Computed values

Task: estimate the LAK on r2SCAN geometries result for a Zn atom (bonded to 4 O; 3.45 Å from the defect) at an O vacancy (charge 0; the missing O was bonded to 2 In and 2 Zn; nearest metals In at 1.7 Å, Zn at 1.8 Å, In at 2.4 Å, Ga at 3.0 Å and Zn at 3.5 Å) in a-InGaZnO₄ (remark: such values missed their lab check; a learned potential made the glass; includes a lasting rearrangement of the glass).
Answer: quadrupole coupling C_Q of ⁶⁷Zn 36.5 MHz

Q: What does LAK on r2SCAN geometries give for a Zn atom (bonded to 4 O at 1.92 to 1.98 Å) in amorphous phase of In-Ga-Zn-O with 2:2:1 cation stoichiometry (defect-free, quenched sample 1) (remark: such values missed their lab check; a learned potential made the glass)?
A: The quadrupole coupling C_Q of ⁶⁷Zn is 13.7 MHz.

Task: estimate the HSE06 on r2SCAN geometries result for a Zn atom (bonded to 4 O; 3.35 Å from the defect) at interstitial H (charge -1; as H on metal; nearest metals Ga at 1.5 Å, Zn at 2.6 Å, Ga at 3.0 Å, Ga at 3.0 Å and Ga at 3.1 Å) in amorphous phase of In-Ga-Zn-O with 1:3:2 cation stoichiometry (remark: such values missed their lab check; a learned potential made the glass; usually not the lowest form at this charge).
Answer: quadrupole coupling C_Q of ⁶⁷Zn 21.6 MHz

Task: estimate the HSE06 on r2SCAN geometries result for a Zn atom (bonded to 4 O at 1.90 to 2.08 Å) in amorphous phase of In-Ga-Zn-O with 1:3:6 cation stoichiometry (defect-free, quenched sample 2) (remark: such values missed their lab check; a learned potential made the glass).
Answer: quadrupole coupling C_Q of ⁶⁷Zn 20.9 MHz